DFT results

- Cs2 Sn1 Te4(110) (space group C2): r2SCAN+rVV10 (remark: may be polar) surface energy per unit area 0.2 J m⁻²
- Ga4 Ge1 Sb2 Se1 (space group I-42m): r2SCAN+rVV10 largest eigenvalue of κ_lat (r2SCAN, phonon BTE, T = 300 K) 10.20 W/m-K
- germanium telluride (space group Cmc2_1): HSE06+D3 Raman scattering efficiency of the strongest peak above 50 cm⁻¹ (HSE06) 103369 10⁻⁹ per cm and steradian, HSE06-calculated total Raman efficiency S_tot for shifts above 50 cm⁻¹ without LO lines 299352 10⁻⁹ per cm and steradian, integrated intensity of the strongest Raman mode normalized to the total spectral area, calculated with HSE06 35 %, highest Γ-point phonon frequency without LO–TO splitting (HSE06) 185 cm^-1 [experiment: GeTe (rhombohedral, R3m): highest zone-centre phonon 123 cm⁻¹ (A1 mode, Raman)]
- chalcopyrite zinc germanium nitride, temperature: 300: DFT (r2SCAN) largest eigenvalue of κ_lat (r2SCAN, phonon BTE, T = 300 K) 69.30 W/m-K, average LTC at 300 K excluding isotope scattering, from r2SCAN Boltzmann transport calculations 70.06 W/m-K, 4-phonon to total scattering rate ratio for heat-carrying modes (phonon BTE, r2SCAN, 300 K) 3.5 %, cutoff MFP giving half of the total lattice thermal conductivity at 300 K by the BTE with the r2SCAN meta-GGA 319.9 nm, κL along a at 300 K (BTE, r2SCAN) 61.54 W/m-K, κph(300 K) parallel to b from the Peierls–Boltzmann equation at the r²SCAN level 61.54 W/m-K